Computed values

Q: What does DD-PBE0 on HSE06 geometries give for the O vacancy adjacent to the In vacancy (V_O–V_In) in cubic In2O3 (charge 0, spin 1/2, on the In site with 6 O at a mean 2.19 Å, about C1 symmetry, nucleus: In with 6 O at 2.09 to 2.22 Å, 2.17 Å from the atom with the most spin) (remark: this charge is never the stable one; the isotropic part lacks core polarization)?
A: The indium-115 isotropic HFC constant is -103 MHz and the ¹¹⁵In dipolar hyperfine coupling T (A∥ = A_iso + 2T) is -2.95 MHz.

Q: What does hybrid DFT (HSE06) give for the In vacancy adjacent to a Ga-on-Zn antisite (V_In–Ga_Zn) in InGaZnO4 (P2/m, monoclinic) (Ga and Zn ordered in rows, charge -1, spin 1/2, on the In site with 6 O at a mean 2.19 Å, about Cs symmetry, nucleus: In with 6 O at 2.10 to 2.27 Å, 2.22 Å from the atom with the most spin, mean of 2 alike) (remark: the isotropic part lacks core polarization)?
A: The indium-115 isotropic HFC constant is -78.6 MHz and the ¹¹⁵In dipolar hyperfine coupling T (A∥ = A_iso + 2T) is -2.13 MHz.